Simulation summary

We ran HSE06 on Al substituting for La complexed with Ge substituting for La in hexagonal La<sub>2</sub>O<sub>3</sub> (charge 0, spin 1/2, about C1 symmetry, nucleus: La with 7 O at 2.38 to 2.80 Å, 5.42 Å from the atom with the most spin) (remark: this charge is never the stable one; the isotropic part lacks core polarization) and found that its principal ¹³⁹La hyperfine coupling of smallest magnitude is 14.7 MHz, its principal ¹³⁹La hyperfine coupling of second-largest magnitude is 14.9 MHz and its largest-magnitude principal value of the ¹³⁹La hyperfine tensor is 21.9 MHz.
When La on Al's site next to a vacancy of O in α-Al2O3 (R-3c) (charge -1, spin 1/2, about C1 symmetry, nucleus: La with 9 O at 2.21 to 3.03 Å, part of the defect and with the most spin) is calculated with HSE06 (remark: hardly checked against measurements for such a metal; the orbital term is left out, and may be large; the isotropic part lacks core polarization), the principal ¹³⁹La hyperfine coupling of smallest magnitude is -15.8 MHz, the principal ¹³⁹La hyperfine coupling of second-largest magnitude is 41.4 MHz and the largest-magnitude principal value of the ¹³⁹La hyperfine tensor is -64.3 MHz.
When La substituting for Hf complexed with W substituting for Hf in HfZrO<sub>4</sub> (Pc, #7) (polar orthorhombic phase, Hf and Zr in alternate (001) planes, charge -2, spin 3/2, about C1 symmetry, nucleus: La with 8 O at 2.23 to 3.00 Å, part of the defect, 3.44 Å from the atom with the most spin) is calculated with HSE06 (remark: hardly checked against measurements for such a metal; the isotropic part lacks core polarization), the principal ¹³⁹La hyperfine coupling of smallest magnitude is -0.66 MHz, the principal ¹³⁹La hyperfine coupling of second-largest magnitude is -0.80 MHz and the largest-magnitude principal value of the ¹³⁹La hyperfine tensor is -1.27 MHz.
We ran HSE06 on La on Hf's site next to Si on Hf's site in HfSiO4 (I41/amd) (charge -2, spin 1/2, about C1 symmetry, nucleus: La with 8 O at 2.29 to 2.46 Å, part of the defect, 3.29 Å from the atom with the most spin) (remark: the isotropic part lacks core polarization) and found that its principal ¹³⁹La hyperfine coupling of smallest magnitude is 4.78 MHz, its principal ¹³⁹La hyperfine coupling of second-largest magnitude is 5.31 MHz and its largest-magnitude principal value of the ¹³⁹La hyperfine tensor is 7.37 MHz.